Simulation summary

Within ωB97M-V//ωB97X-D3(BJ), gaseous Bi(vinyl)3 (name: trivinylbismuth) (remark: not checked against measurements; the ion is at best metastable) is found to have an adiabatic electron affinity of -0.29 eV and an anion vertical detachment energy of 0.59 eV.

Within harmonic transition-state theory on optB88-vdW//rev-vdW-DF2, the reaction Ni(cyclo[CCHCHCHCH])(CH2CHCH2)* → Ni(CH2CHCH2)* + cyclo[CCHCHCHCH]* on Ni/Si-terminated NiSi(111) (remark: the same calculation in rev-vdW-DF2 missed its lab check on barriers; the barrier may be far too high, as the path may not begin at the reactant's lowest pose; DFT didn't follow the whole path) is found to have a log10 of the forward rate constant in s⁻¹ (200 °C) of 7.0, a log10 of the forward rate constant in s⁻¹ (300 °C) of 7.9, a log10 of the forward rate constant in s⁻¹ (400 °C) of 8.5 and a log10 of the backward rate constant in s⁻¹ (300 °C, per site at unit coverages) of 4.0.

Within DFT (PBEsol), the band of the Si-Cl stretch of Cl bonded to Si (mixed with the motion of the slab's own bonds; one mode per cell) at the reacting site after the step BCl3(g) → BCl2* + Cl* (at the two atoms of one dimer (bare Si and bare Si)) on otherwise H-covered Si(001)-2×1 (2.4 nm² cell) (remark: not checked against measurements; the product may have lower forms; rough, from few k-points) is found to have an infrared intensity (per cell, summed over both in-plane directions) of 17 km/mol.

Within HSE06 on r2SCAN+rVV10 geometries, an (100)-oriented 180° domain boundary in polar orthorhombic ZrO2, space group Pca2_1 (tetragonal-like pattern retained with a half-cell shift of the polar layers, biaxial strain of -1% normal to the polar axis) (remark: not checked against measurements) is found to have a computed band gap (of a single domain, on the supercell's k-mesh) of 5.52 eV, a computed band gap (with the walls, on the supercell's k-mesh) of 5.58 eV, a valence band edge relative to a single domain's of 0.02 eV and a conduction band edge relative to a single domain's of 0.08 eV.

Within rev-vdW-DF2 with spin-orbit coupling, a 5-layer stack of BN in Ab Ca Bc Ca Ab stacking (sites lettered from the bottom, anions in capitals) (remark: not checked against measurements) is found to have a mean electrostatic potential at layer 2's atoms minus layer 1's (from the bottom) of -108.2 mV, a mean electrostatic potential at layer 3's atoms minus layer 2's (from the bottom) of -135.0 mV, a mean electrostatic potential at layer 4's atoms minus layer 3's (from the bottom) of 135.0 mV and a mean electrostatic potential at layer 5's atoms minus layer 4's (from the bottom) of 108.2 mV.

A Ga atom (bonded to 5 O at 1.80 to 2.08 Å) in a-InGaZnO4 (cooling rate 270 K/ps) (melt-quench model no. 8, without defects) was studied in DFT (r2SCAN) (remark: such values missed their lab check; a learned potential made the glass), where its quadrupole coupling C_Q of ⁷¹Ga equals 16.1 MHz and its field-gradient asymmetry η equals 0.76.

the splitting of a free CHF2I molecule into neutral CF2I and H fragments was studied in B2GP-PLYP-D3(BJ)//ωB97X-D3(BJ) (remark: not checked against measurements), where its bond dissociation energy at 0 K equals 4.08 eV.

Within PBE0-D3(BJ)/SMD//B3LYP-D4, the aqueous cleavage of the Si-O bond of Si(OH)3-OSi(OSiH3)3 (a cluster model of SiO2) by F⁻ (3 further explicit waters, etchant at 1 mol/L, associative path) (remark: this method missed its lab check) is found to have a Gibbs energy of the reactant complex relative to the separated reactants (25 °C) of 5.4 kJ/mol, a Gibbs energy of the first transition state relative to the separated reactants (Si-F forms, 25 °C) of 35.6 kJ/mol, a Gibbs energy of the intermediate relative to the separated reactants (adduct, 25 °C) of 20.6 kJ/mol, a Gibbs energy of the second transition state relative to the separated reactants (Si-O breaks, 25 °C) of 45.9 kJ/mol and a Gibbs energy of the product complex relative to the separated reactants (25 °C) of 26.1 kJ/mol.

Within DFT (r2SCAN), Ta2Co (I4/mcm) (r2SCAN-relaxed structure) is found to have a product ρλ of resistivity and mean free path (constant mean free path, along a) of 12.3 ×10⁻¹⁶ Ω m², a product ρλ of resistivity and mean free path (constant mean free path, along c) of 12.5 ×10⁻¹⁶ Ω m² and a product ρλ of resistivity and mean free path (constant mean free path, from the conductivity's mean over directions) of 12.4 ×10⁻¹⁶ Ω m².

H in an interstitial position in zinc blende ZnSe (ground-state configuration in each charge state) was studied in hybrid DFT (HSE06) (remark: not checked against measurements), where its lowest principal value of the elastic dipole (positive if it expands the crystal) (charge +1, Fermi level at the valence band top) equals 5.3 eV, its middle principal value of the elastic dipole (positive if it expands the crystal) (charge +1, Fermi level at the valence band top) equals 5.3 eV and its highest principal value of the elastic dipole (positive if it expands the crystal) (charge +1, Fermi level at the valence band top) equals 8.0 eV.

The reaction O-SiH3* + H2O2 → O-SiH2(OOH)* + H2 (co-reactant's ligand exchange; following O-H* + SiH3(NiPr2) → O-SiH3* + HNiPr2; the grafted Si is bonded to one O of the surface) on alpha-cristobalite SiO2 (101) surface, single silanol coverage 4.9 /nm² (1.63 nm² simulation cell) was studied in r2SCAN+rVV10, where its Bader charge of the reacting Si atom at the transition state equals 2.99 e and its Bader charge of the reacting O atom at the transition state equals -0.51 e.

Within HSE06 on r2SCAN geometries, a recoiling Ge atom in SiGe (F-43m) (bonded to 4 Si, 144-atom cell at 0 K, kicked about 3° off [111], 68° from pointing at a bonded neighbour, on a line that passes 2.1 Å from the Si atom 4.1 Å ahead, one trajectory after a recoil of 13.1 eV) (remark: not checked against measurements) is found to have a potential energy over the perfect crystal's (at the trajectory's highest frame) of 10.84 eV.

NH* dissociation to H* and N* on the Al/Co-terminated CoAl(110) surface was studied in harmonic transition-state theory on r2SCAN+rVV10//rev-vdW-DF2 (remark: the same calculation in rev-vdW-DF2 missed its lab check on barriers; the slab's lower magnetic state isn't used), where its log10 of the forward rate constant in s⁻¹ (200 °C) equals -0.6, its log10 of the forward rate constant in s⁻¹ (300 °C) equals 1.9, its log10 of the forward rate constant in s⁻¹ (400 °C) equals 3.7 and its log10 of the backward rate constant in s⁻¹ (300 °C, per site at unit coverages) equals -2.0.

The reaction Mo(CO)6 → MoC6O6(NH2)* (in which the surface's Si-N bond parts, with what it took from the surface in brackets) at a full inhibitor layer of butanoic acid (bound by nPrCOOH + NH2* → C4H7O2* + NH3; 4.3 per nm²) on amorphous Si3N4 film surface with NH2 and NH site densities of 4.3 and 4.3 nm⁻², respectively (1.16 nm² surface unit cell, gas-phase pressure of 10 Pa) was studied in transition-state theory on HSE06-D3(BJ)//r2SCAN+rVV10 (remark: not checked against measurements; an unconfirmed saddle; its edge-sharing tetrahedra may be unusually reactive; one patch of a glass that a learned potential made; the product can fall back, so it assumes a further step that takes 1 s; the slab has a lower form; with estimated vibrations), where its log10 of the net rate per site in s⁻¹, ignoring competing reactions (150 °C) equals -23.7, its log10 of the net rate per site in s⁻¹, ignoring competing reactions (250 °C) equals -19.9 and its log10 of the net rate per site in s⁻¹, ignoring competing reactions (350 °C) equals -18.8.

Within PBEsol on HSE06 geometries, H in an interstitial position next to a Ga vacancy in ZB gallium arsenide (charge -1, spin 1/2, about Cs symmetry, nucleus: As with 3 Ga at 2.43 to 2.46 Å, with the most spin, mean of 2 alike) (remark: probably depends on the cell's size; the isotropic part lacks core polarization; in a test radical the isotropic part was over 25% off the all-electron value) is found to have an isotropic ⁷⁵As hyperfine coupling a of 211 MHz and an axial ⁷⁵As hyperfine coupling b (A∥ = a + 2b) of 56.5 MHz.

Within hybrid DFT (HSE06), H in an interstitial position next to a substitutional O impurity at the C site in 4H-silicon carbide (P6_3mc) (4H polytype, charge 0, spin 1/2, on the quasi-cubic site of C, about C1 symmetry, nucleus: H with 2 Si at 1.55 to 1.74 Å, part of the defect, 1.74 Å from the atom with the most spin) (remark: this charge is never the stable one) is found to have a principal ¹H hyperfine value (smallest in size) of -22.4 MHz, a principal ¹H hyperfine value (middle in size) of -76.5 MHz and a principal ¹H hyperfine value (largest in size) of -77.6 MHz.

Within rev-vdW-DF2, SiHF(ads) → SiF(ads) + H(ads) on the Rh(111) surface (remark: this method missed its lab check; the saddle is mainly another motion than the bond's breaking) is found to have an activation barrier from the adsorbed reactant of 0.01 eV.

the [Ta(H2PO2)(OH)4(H2O)] species in an aqueous medium (octahedral, singlet, ligand bound by 1 O; ligand, in any protonation state: hypophosphite) was studied in ωB97M-V/SMD//B3LYP-D4 with 12 explicit outer waters, where its total intrinsic atomic orbital charge on the outer waters equals 0.08 e.

Within HISS, a Si dangling bond (backed by three Si, a model of the Pb1 centre) near the interface of SiO2 on a Si(001) substrate (0.6 Å into the Si from interface 2, total charge 0, reaction: Si-H + NH3 → Si-NH2 + H2) (remark: one path at one site in one model; an end point may not be fully relaxed; the path dips below its start; not checked against measurements) is found to have a reaction energy (final less initial state) of -0.76 eV.

The reaction O-H* + Hf(MeCp)2Me2 → O-Hf(MeCp)2Me* + CH4 (Hf(MeCp)2Me2 = dimethylbis(methylcyclopentadienyl)hafnium) on amorphous Al2O3 with 7.2 OH per nm² (2.22 nm² cell, gas at 10 Pa) was studied in transition-state theory on r2SCAN+rVV10 (remark: not checked against measurements; one patch of a glass that a learned potential made; the slab has a lower form), where its Arrhenius activation energy of desorption of the gaseous product (250 °C) equals 0.14 eV, its log10 of the prefactor of desorption of the gaseous product in s⁻¹ (250 °C) equals 13.6 and its log10 of the rate constant of desorption of the gaseous product in s⁻¹ (250 °C) equals 12.2.

An O atom (bonded to 3 In and 1 Zn; 3.84 Å from the defect) at interstitial H (charge -1; as a hydroxyl; nearest metals In at 2.4 Å, In at 2.6 Å, In at 2.6 Å, Ga at 2.7 Å and In at 3.0 Å) in amorphous oxide with a metal composition of In:Ga:Zn = 5:1:3 was studied in DFT (r2SCAN) (remark: such values missed their lab check; a learned potential made the glass; the structure isn't a minimum in HSE06; it may ionize in a larger cell; metals trap two of the electrons, and in HSE06 such forms are almost never as stable as charge +1), where its quadrupole coupling C_Q of ¹⁷O equals -1.85 MHz and its field-gradient asymmetry η equals 0.59.

Within one-shot HSE06 on r2SCAN+rVV10 orbitals and geometries, a polar o-phase (Pca21) HfO2 (010) film with 4 layers of metal ions and vacuum on both sides (polar axis along c, clean surfaces) (remark: not checked against measurements) is found to have an energy of the crystal that it was cut from relative to the bulk monoclinic (P21/c) phase of 71.9 meV per cation.

Within HISS, oxygen interstitial (O_i) in a-In-Ga-Zn-O with In:Ga:Zn = 3:1:1 (at a site where it rests at charge 0 as a peroxide ion, with O bonded to Zn at 2.00 Å, In at 2.19 Å, In at 2.21 Å, and O bonded to In at 2.33 Å, In at 2.42 Å, Zn at 2.50 Å, In at 2.55 Å) (remark: a learned potential made the glass; not checked against measurements, and a related check on crystals missed; one site in one model) is found to have a transition level below conduction band (0/-2) of 1.30 eV and a transition level above valence band (0/-2) of 1.71 eV.

A free-standing 1.17 nm thick (11-20) film of WC (P-6m2) (8 atomic layers, 300 K, current along [0001]) was studied in PBEsol + non-self-consistent spin-orbit coupling on rescaled r2SCAN geometries (remark: not checked against measurements; functionals differ widely on its moments), where its ballistic conductance per width (Fermi level shifted by -0.2 eV) equals 5.29 G₀/nm, its ballistic conductance per width (Fermi level shifted by -0.1 eV) equals 5.77 G₀/nm, its ballistic conductance per width (Fermi level shifted by +0.1 eV) equals 8.70 G₀/nm and its ballistic conductance per width (Fermi level shifted by +0.2 eV) equals 9.81 G₀/nm.